Computed values

Calculations on UTlLiSe3 (space group Cmcm, #63) with r2SCAN+rVV10 yield a mean Li Bader volume of 3.5 Å^3, a mean Tl Bader volume of 30.9 Å^3, a mean U Bader volume of 20.9 Å^3 and a mean Se Bader volume of 34.9 Å^3.
With GW (G₀W₀@r2SCAN), we obtain for ZnSr2Si2O7 (space group P-42_1m, #113) a theoretical VBM–CBM gap of 7.08 eV.
Calculations on La2CaAs3 (space group P-3m1, #164) with r2SCAN+rVV10 yield a NN La–As separation of 3.02 angstrom and a NN Ca–As separation of 3.05 angstrom.
With r²SCAN, we obtain for Ni8Zn36Ga5 (space group P-43m) a density of states at the Fermi energy of 0.11 per eV per atom.
With r²SCAN, we obtain for Bi2Sr2O2S3 (space group C2/m, #12) an elastic stiffness C44 of 16.7 GPa, an elastic stiffness C55 of 31.4 GPa, an elastic stiffness C66 of 20.7 GPa, an elastic stiffness C15 of 5.6 GPa, an elastic stiffness C25 of 10.2 GPa and an elastic stiffness C35 of 12.7 GPa.
Calculations on C17H16N2O3 (space group P-1, #2) with r2SCAN+rVV10 yield a mean C Bader volume of 9.7 Å^3, a mean H Bader volume of 6.2 Å^3, a mean O Bader volume of 15.7 Å^3 and a mean N Bader volume of 10.6 Å^3.
Calculations on Ag3O2F2 (space group C2/m, #12) with r²SCAN yield a magnetic moment on the oxygen atom of 0.28 Bohr magnetons.
With r²SCAN, we obtain for Ga2Ca3Si4 (space group C2/m, #12) a density of states at the Fermi energy of 0.33 per eV per atom.